Computed values

Compound	Space group	Functional	Result
In2GaAlAs3P	Cm	HSE06	mean As–neighbor distance (4 nearest neighbors) 2.537 angstrom; mean P–neighbor distance (4 nearest neighbors) 2.509 angstrom
In3P2As	Cm	r2SCAN	mean As–neighbor distance (4 nearest neighbors) 2.620 angstrom
ordered InAs0.75P0.25	No. 8	r2SCAN	mean As–neighbor distance (4 nearest neighbors) 2.636 angstrom
ordered MgSb0.5As1.5	No. 5	HSE06	mean As–neighbor distance (4 nearest neighbors) 2.595 angstrom; mean Sb–neighbor distance (4 nearest neighbors) 2.760 angstrom
InAl3As2Sb2	No. 8	HSE06	mean As–neighbor distance (4 nearest neighbors) 2.549 angstrom
In2GaAlSbAs2P	No. 8	r2SCAN	mean As–neighbor distance (4 nearest neighbors) 2.547 angstrom; mean Sb–neighbor distance (4 nearest neighbors) 2.699 angstrom
Ga5Al3Sb4As4	No. 38	HSE06	mean As–neighbor distance (4 nearest neighbors) 2.505 angstrom
Cd2Sn2AsP2Sb	No. 5	r2SCAN	mean As–neighbor distance (4 nearest neighbors) 2.636 angstrom; mean P–neighbor distance (4 nearest neighbors) 2.580 angstrom
Al5NAs2PSb	No. 8	r2SCAN	mean As–neighbor distance (4 nearest neighbors) 2.449 angstrom; mean P–neighbor distance (4 nearest neighbors) 2.365 angstrom
Hg3In3AsP2Se3	No. 8	r2SCAN	mean As–neighbor distance (4 nearest neighbors) 2.620 angstrom; mean P–neighbor distance (4 nearest neighbors) 2.542 angstrom
GaIn4As4N	Imm2	r2SCAN	mean As–neighbor distance (4 nearest neighbors) 2.597 angstrom
InGaAl2Sb2As2	No. 8	r2SCAN	mean As–neighbor distance (4 nearest neighbors) 2.522 angstrom; mean Sb–neighbor distance (4 nearest neighbors) 2.699 angstrom